Computed values

Formula & Space group & Method & Result \\
\hline
InGaAl2N3As & Pm & WC & density of electronic states g(E) within roughly 0.2 eV on either side of the Fermi level 0.127 states/eV per atom \\
Sr2Ir & Fm-3m & GGA-PBEsol & cell volume per atom 30 A^3/atom \\
YAgF4 & P4/mmm & WC & cell volume per atom 14 A^3/atom \\
Sr$_6$Pb$_2$SO & Fm-3m, cubic & GGA-PBEsol & bulk modulus B$_0$ 39 GPa \\